Simulation summary

compound  space group  system  theory  remark  ΔE_sub [eV]
CdS7Zn6  R3m  I substitutional on S (site 4 of 7), sublattice concentration 1/21  r2SCAN-L  doubtful: it includes the strain energy of another functional's geometry  2.6
Cu7Pd3  P-1  Ag substitutional on Pd (next to 12 Cu), sublattice concentration 1/9  HSE  doubtful: it includes the strain energy of another functional's geometry  0.8
Ga4PtRu3  R-3m  Ge substitutional on Ga (14-fold site), sublattice concentration 1/16  GAM  doubtful: it includes the strain energy of another functional's geometry  0.1
ZrAuGa2  P4/mmm  Al substituting for Ga, 1 in 16  PET-OMAD-S (machine-learned potential)  -  -0.1